Calculations on MnTiN in P4/mmm (double counting: following, bands: r2scan, kelvin: 600) with r²SCAN+DMFT at 600 K yield a relative DMFT spectral weight of the magnetic ions at the poorer gap edge (taken as 0 for no gap or a gap set by a wide band) of 0.00 %.